{"formula": "Hf2 Sn1", "sg": "I4/mmm", "case": "(001) face, 19.2 Å film", "xc": "r2SCAN", "mean distance to the closest neighbouring atom [angstrom]": 3.016, "film thickness (nucleus to nucleus) [angstrom]": 17.44, "minimum atomic pair distance r_min [angstrom]": 2.996}
{"formula": "Pt1 Rh1 W1", "sg": "Imm2", "xc": "PET-OMat-S (machine-learned potential)", "remark": "without LO-TO splitting", "maximum zone-center phonon frequency (no LO-TO splitting) [cm-1]": 204}
{"formula": "Au4 Mn1 Y1", "sg": "P4/mmm", "xc": "PBEsol", "bulk modulus B [GPa]": 128}
{"formula": "Hf4Nb2C3N3", "sg": "P2/m", "case": "neutral Nb vacancy (next to 4 C and 2 N), 24-atom cell", "xc": "rev-vdW-DF2", "average DOS within approximately ±0.4 eV of the Fermi level [states/eV per atom]": 0.215}
{"formula": "Co3 Fe3 Ni1", "sg": "I4mm", "xc": "BEEF-vdW", "average DOS within approximately ±0.4 eV of the Fermi level [states/eV per atom]": 0.937, "spin polarization P close to the Fermi level [%]": -64.88, "largest atomic spin magnetic moment [μ_B]": 2.704}
{"formula": "B1 Co4 La1", "sg": "P6/mmm", "case": "substitutional Gd impurity at the La site (18-fold site), 1 in 6", "xc": "PET-OMat-S (machine-learned potential)", "substitutional energy [eV]": -0.6}
{"formula": "S5 Te2 Zn7", "sg": "Cm", "case": "neutral interstitial S, 28-atom cell, from the pure elements", "xc": "r²SCAN-L", "remark": "doubtful: it includes the strain energy of another functional's geometry", "E_f [eV]": 1.8}
{"formula": "CaMg14Zr", "sg": "P4/mmm", "case": "neutral Zr-on-Mg antisite (site 4 of 5), 32-atom cell", "xc": "PBEsol", "average DOS within approximately ±0.4 eV of the Fermi level [states/eV per atom]": 0.604}
{"formula": "Sr3CaAg4", "sg": "P4/mmm", "case": "Cd substituting for Ag, 1 in 16", "xc": "r2SCAN", "lattice parameter a [angstrom]": 5.461, "c [angstrom]": 7.694, "average distance from the dopant site to its 14 nearest neighbors [angstrom]": 3.569, "per-atom volume change ΔV/V_0 [%]": 0.640}
{"formula": "B2 Cu2 Hg3 Se8 Zn1", "sg": "C2", "xc": "r2SCAN", "V/N [A^3/atom]": 22}
{"formula": "Mg1 Pb6 S7", "sg": "C2/m", "case": "(001) face, 9.1 Å film", "xc": "PBEsol", "valence band maximum below the vacuum level [eV]": 4.6}
{"formula": "Co1 Cr1 P2", "sg": "P21/m", "case": "(001) face, 5.8 Å film", "xc": "HSE03", "remark": "doubtful", "electron work function [eV]": 5.4}